Computed values

HfO2 (Pca21), Sr on Hf's site next to Ti on Hf's site, in its lowest form at each charge by HSE06 hybrid DFT (remark: the pair may not be bound; the supercell may bias an open shell's anisotropy; not checked against measurements) => dE_f/dε_∥ ((001) biaxial strain, tension positive, charge state -4, EF = E_VBM) -324 meV/%, linear coefficient of E_f(ε) for uniaxial stress in the [100] direction, ε > 0 in tension, charge state -4, εF at the VBM -20 meV/%